Computed values

Crystal  Space group  System  Functional  Formation enthalpy [eV]
Ta3VN4  #187  neutral vacancy on the vanadium sublattice, 32-atom supercell, elemental reference states  DFT-PBEsol  4.32